First-principles data

r²SCAN predicts that La3YMg4 in P4/mmm has a permittivity at 633 nm (ε1) of -9.1 and a permittivity at 633 nm (ε2) of 18.
r²SCAN predicts that Sc3As2 in P4/m has an elastic constant (C11) of 159 GPa, an elastic constant (C12) of 58.6 GPa, an elastic constant (C13) of 48.7 GPa, an elastic constant (C33) of 136 GPa, an elastic constant (C44) of 48.0 GPa and an elastic constant (C66) of 52.1 GPa.
r²SCAN predicts that Sr2Pd4CuSb3 in No. 115 has an interband ε2 (0.5 eV) of 46, an interband ε2 (0.75 eV) of 25, an interband ε2 (1 eV) of 21, an interband ε2 (1.25 eV) of 14, an interband ε2 (1.5 eV) of 14 and an interband ε2 (2 eV) of 12.
r²SCAN gives NbW3Mo2 in No. 74 an absorption of a small sphere in water (400 to 700 nm) of 10 μm²/μm³ and an absorption of a small sphere in water (700 to 1350 nm) of 4.2 μm²/μm³.